Calculated properties

At the LAK on r2SCAN geometries level, a Ga atom (bonded to 4 O and 1 H; to 4 O without the defect; 1.74 Å from the defect) at an O vacancy holding one H (charge -1; as H on metal; the missing O was bonded to 2 Ga and 1 Zn; nearest metals Ga at 1.9 Å, Zn at 2.1 Å, Ga at 2.7 Å, Ga at 3.1 Å and Zn at 3.4 Å) in non-crystalline InGaZnO4 (remark: such values missed their lab check; a learned potential made the glass; it may ionize in a larger cell; metals trap two of the electrons, and in HSE06 such forms are almost never as stable as charge +1) shows a gallium-71 quadrupolar coupling C_Q of 17.0 MHz. According to HSE06 on r2SCAN geometries, a Ga atom (with a share of the trapped electrons; neighbours O at 1.90, 1.95 and 2.06 Å; nearest metal Ga at 2.63 Å; 1.64 Å from the defect) at an O vacancy (charge 0; the missing O was bonded to 2 Ga; nearest metals Ga at 1.3 Å, Ga at 1.6 Å, Ga at 3.0 Å, Ga at 3.5 Å and Ga at 3.7 Å) in amorphous Ga2O3 (remark: such values missed their lab check; a learned potential made the glass; includes a lasting rearrangement of the glass) has a gallium-71 quadrupolar coupling C_Q of 28.7 MHz and an electric-field-gradient (EFG) asymmetry η of 0.85.